DFT results

- LaMgPtAl [C2/m]: r2SCAN volume 22.4 Å³ per atom
- V4Al23 [P6_3/mmc]: r2SCAN states at the Fermi level per eV per atom of its element (V 3d) 1.06, states at the Fermi level per eV per atom of its element (Al 3p) 0.20